DFT results

compound; space group; method; remark; Ti2V2C3–Ti2V2Si3 mixing energy (C2/m endmembers as reference) [meV per atom]
Ti2V2Si2C; Cm; MACE-MPA-0 (machine-learned potential); doubtful: the cell and its end members may not have kept one structure; 97.65